Simulation summary

orthorhombic La2InSi2 (Immm) / vdW-DF-cx / ΔE_f: -0.7 eV/atom
CdZn3S3Se (R3m) / HSE / theoretical band gap E_g: 2.3 eV
LiBa2AgP2 (P-6m2) / PBEsol on HSE06 bands + spin-orbit coupling / 300 K electron mobility averaged over x, y and z: 49.57 cm² V⁻¹ s⁻¹ / ab-plane electron mobility μ_e at T = 300 K: 63.98 cm² V⁻¹ s⁻¹ / c-axis component of the electron mobility tensor at 300 K: 20.74 cm² V⁻¹ s⁻¹ / μ_p at 300 K (isotropic average): 106.9 cm² V⁻¹ s⁻¹ / hole drift mobility μ_p (⊥ c, T = 300 K): 144.4 cm² V⁻¹ s⁻¹ / c-axis μ_p at 300 K: 31.94 cm² V⁻¹ s⁻¹
SnSi3 (Pmmn), on the lattice of GeSi3 / HSE / theoretical band gap E_g: 0.6 eV